[transition-state theory on HSE06-D3(BJ)//r²SCAN+rVV10] α-quartz SiO2(0001) with 9.7 Q2 silanols (OH groups) per nm², etch step (*O)2SiF(OH) + HF(g) + NH3(g) → (*O)SiF2(OH) + *OH + NH3(g) (HF breaking the Si-O back bond, with NH3 as the proton's relay), 1.44 nm² surface cell (remark: r2SCAN+rVV10 missed its lab check on barriers): log10 of the first-order rate constant in s⁻¹ for reaction of the adsorbed reactant at 25 °C = -8.6, log10 of the first-order rate constant in s⁻¹ for reaction of the adsorbed reactant at 250 °C = 0.5, log10 of the first-order rate constant in s⁻¹ for reaction of the adsorbed reactant at 600 °C = 5.4
[HSE06 ΔSCF on r²SCAN+rVV10 geometries] chlorine-terminated monoclinic HfO2(-111) with 2.3 terminal and 6.9 bridging Cl atoms per square nanometre, surface Hf atom (bonded to 4 O and 3 Cl, and to F of the adsorbate; 2.0 Å below the adsorbate-free surface's top heavy atom) beside reacted HF (split into F (on Hf) and H (on Cl)), adsorbate coverage of 0.76 per nm² (remark: its lab check passed, but had no case like this; other products may be lower; less sure for a transition metal in a compound): Hf 4f7/2 BE shift from the substrate signal = 0.42 eV